Computed values

Calculations on a (010)-oriented surface of FePt$_{3}$Ni$_{4}$ [Immm] (7.5 Å film) with HSE06 hybrid DFT yield a density of states within about 0.2 eV of the Fermi energy of 0.268 states/eV per atom, a spin polarisation in the vicinity of the Fermi level of -16.07 % and a largest single-site spin moment (m$_{max}$) of 3.687 μ_B.
With DFT-LDA, we obtain for a (100) film of PdCu3 (about 7 Å thick, with Zn for the outermost Cu) a density of states within about 0.2 eV of the Fermi energy of 0.449 states/eV per atom.
Calculations on a (101)-oriented surface of Co$_{8}$Al [I4/mmm] (9.4 Å film) with DFT (PBEsol) yield a density of states within about 0.2 eV of the Fermi energy of 1.033 states/eV per atom, a spin polarisation in the vicinity of the Fermi level of -57.88 % and a largest single-site spin moment (m$_{max}$) of 1.772 μ_B.
With MS-PBEl, we obtain for an isolated sheet of WOF$_{3}$ [Cmcm] (2 layers) a density of states within about 0.2 eV of the Fermi energy of 0.779 states/eV per atom.
Calculations on an isolated sheet of NbWS$_{2}$Se$_{2}$ [C2/m] (1 layer) with rVV10 yield a density of states within about 0.2 eV of the Fermi energy of 0.560 states/eV per atom.
Calculations on TaAuAl [P4/nmm] with DFT (PBEsol) yield a density of states within about 0.2 eV of the Fermi energy of 0.495 states/eV per atom, a Hill shear modulus of 51.54 GPa, a polycrystalline Young's modulus (Hill) of 139.1 GPa, an elastic tensor component C$_{11}$ of 195.3 GPa, an elastic tensor component C$_{12}$ of 139.1 GPa and an elastic tensor component C$_{13}$ of 120.4 GPa.
Calculations on a (0001)-oriented slab of Al (about 14 Å thick, with Ti for the outermost Al) with rMS-RPBEl yield a density of states within about 0.2 eV of the Fermi energy of 0.848 states/eV per atom, a spin polarisation in the vicinity of the Fermi level of 2.79 % and a largest single-site spin moment (m$_{max}$) of 0.751 μ_B.
With r2SCAN meta-GGA, we obtain for a (110)-oriented surface of YZrN$_{2}$ [P4/mmm] (4.7 Å film) a density of states within about 0.2 eV of the Fermi energy of 0.445 states/eV per atom.
Calculations on the (100) surface of Ir2Pt [I4/mmm] (9.6 Å film) with optB88-vdW yield a density of states within about 0.2 eV of the Fermi energy of 1.427 states/eV per atom.
With SCAN+rVV10, we obtain for Sb$_{3}$Te$_{2}$ [R$\bar{3}$m] a density of states within about 0.2 eV of the Fermi energy of 0.522 states/eV per atom.
Calculations on a (11-20) film of BaSr2Cu (about 9 Å thick (on the ordered crystal's own axes)) with rev-vdW-DF2 yield a density of states within about 0.2 eV of the Fermi energy of 1.199 states/eV per atom.
Calculations on a (100)-oriented surface of Rh$_{2}$AgGa$_{2}$ [P4/mbm] (7.1 Å film) with DFT (PBEsol) yield a density of states within about 0.2 eV of the Fermi energy of 0.530 states/eV per atom.
Calculations on a (010)-oriented surface of Y$_{3}$Sn$_{7}$ [Cmmm] (13.1 Å film) with DFT-LDA yield a density of states within about 0.2 eV of the Fermi energy of 0.647 states/eV per atom.
Calculations on a (010)-oriented surface of MnBSi [P2$_{1}$/m] (5.7 Å film) with r2SCAN meta-GGA (remark: doubtful) yield a density of states within about 0.2 eV of the Fermi energy of 0.290 states/eV per atom, a spin polarisation in the vicinity of the Fermi level of -14.46 % and a largest single-site spin moment (m$_{max}$) of 2.901 μ_B.
Calculations on the (101) surface of ScZrTe [P4/nmm] (10.9 Å film) with mBEEF yield a density of states within about 0.2 eV of the Fermi energy of 1.081 states/eV per atom.
Calculations on a (100)-oriented surface of CaCo$_{2}$B$_{2}$N [I4/mmm] (6.9 Å film) with rMS-RPBEl yield a density of states within about 0.2 eV of the Fermi energy of 0.377 states/eV per atom and a largest single-site spin moment (m$_{max}$) of 1.357 μ_B.